First-principles data

## GaNi4Pt4, thin film exposing the (100) face, approximately 8 Å thick, indexed in the ordered unit cell, with Fe on the outermost Ni sites
DFT-PBEsol results
theoretical band gap: 0.00 eV